DFT results

2H-MoTe$_2$ (space group P6$_3$/mmc, No. 194), Mo-site La
functional: r2SCAN+rVV10
nearest-neighbour La–Te distance, charge state -2: 2.99 Å
distance of the La atom from the lattice site, charge -2: 0.01 Å